Computed values

Crystal  Space group  Functional  Remark  Net magnetic moment [μB/atom]
Zn4SeS3  P-43m  HSE  -  0.0
TiV10RuSi4  I-42m  r²SCAN  the magnetic order is undecided  0.1
La2Bi2Th5O10  I4/mmm  HSE  -  0.0
HgZn3Sb8  P21  r²SCAN+rVV10  -  0.0
Sm2O2Te  I4/mmm  r²SCAN+rVV10  4f moments left out  0.0
YbTc2  P63/mmc  GGA-PBEsol  -  0.0
CuZnVO4  R3  r²SCAN+U  -  0.0
Te8S  C2  r²SCAN  -  0.0
Mn2AlHf2N5  R3m  r²SCAN  -  0.0
CaAuI  P-3m1  optB86b-vdW  -  0.0
Na2BiTi2TaO3F12  Cc  HSEsol  -  0.0
BeZnP4  C2221  r²SCANh  -  0.0
SrCu2Al2Si  Cmmm  GGA-PBEsol  -  0.0
ZnTcO3  R3c  r²SCAN  -  0.0
Be2SnSiP4  I-4  HSE  -  0.0
KHgCl3  Pnma  r²SCAN+rVV10  -  0.0
GdLu3O6  Pm  r²SCAN  the magnetic order is undecided  0.2
AgCuVO4  Pnma  r²SCAN+U  -  0.0
Ba4PbBi3O12  R-3  r²SCAN  -  0.0
CaSn2N2  R-3m  HSE06+D3  -  0.0
Hf3SnN  Cmcm  r²SCAN  -  0.0
pyrochlore Lu2Sn2O7  -  HSE  -  0.0
MgZr4N6  C2  HSE  -  0.0
ZnAl2GeSb4  P2221  r²SCAN+rVV10  -  0.0
chalcopyrite ZnSiP2  I-42d  HSE  -  0.0
Si2ON2  Cmc21  r²SCAN+rVV10  -  0.0
Ca4GeN4  I-4  r²SCANh  -  0.0
Ga2TeSe  R3m  r²SCAN+rVV10  -  0.0
CaCo2SiO6  C2/m  r²SCAN+rVV10  -  0.0
Ba2GeP2N6  C2221  r²SCAN+rVV10  -  0.0
K4BaU3O12  Fmm2  r²SCAN+rVV10  -  0.0
CdI2-type NiTe2  -  r²SCAN+rVV10  -  0.0